## molybdenum(III) fluoride in R-3c
r2SCAN+U+rVV10 results
ΔHf: -2.8 eV per atom

## copper zinc tin oxide Cu2ZnSnO4 in Pbcn
r2SCAN+rVV10 results
ΔHf: -1.3 eV per atom

## Pd-Hg compound PdHg4 in Im-3m
r2SCAN+rVV10 results
magnetic moment per atom: 0.0 Bohr magnetons per atom

## Cu5(BO3)Se in P21/c
r2SCAN+rVV10 results
ΔHf: -0.8 eV per atom

## Ba2PI in R-3m
r²SCAN results
bulk modulus B0: 28 GPa

## Cu3AsS4 in I-42m
r2SCAN+rVV10 results
mass per unit volume: 4.57 g/cc
decomposition energy ΔEd (compound minus competing phases): 24 meV per atom
atomization energy per atom: 3.76 eV per atom
experimental value: density 4.4 g/cm³ (luzonite, specific gravity of mineral)

## BeMn2Ba2As2Te2 in P-4m2
r2SCAN+rVV10 results
calculated energy band gap: 0.7 eV

## tin molybdenum oxide SnMo2O5 in Cc
r2SCAN+rVV10 results
ΔHf: -1.8 eV per atom

## AlZnPO in C2/c
r2SCAN+rVV10 results
ΔHf: -1.6 eV per atom

## calcium lutetium cobalt carbide Ca2Lu3Co5C5 in P42
r²SCAN results
bulk modulus B0: 116 GPa

## WNb2Al3La4K2O18 in P-3
HSE results
calculated smallest valence-to-conduction band separation at the same k-point: 1.24 eV
mass per unit volume: 6.41 g/cc
decomposition energy ΔEd (compound minus competing phases): 70 meV per atom

## bismuth tantalum oxide BiTaO5 in Cc
r²SCAN results
mass per unit volume: 8.75 g/cc
decomposition energy ΔEd (compound minus competing phases): 168 meV per atom
atomization energy per atom: 5.37 eV per atom

## zinc-blende lithium fluoride in F-43m
r2SCAN+rVV10 results
relative energy of the rock-salt structure: -56 meV per atom

## HfZn3 in P63/mmc
r²SCAN results
ΔHf: -0.2 eV per atom

## magnesium gallium nitride Mg3GaN3 in Cc
r²SCAN results
mean atomic volume: 12 Å3/atom

## nickel palladium oxide NiPd2O3 in P1
r2SCAN+U results
mass per unit volume: 7.61 g/cc
decomposition energy ΔEd (compound minus competing phases): 108 meV per atom
N(EF): 0.25 per eV per atom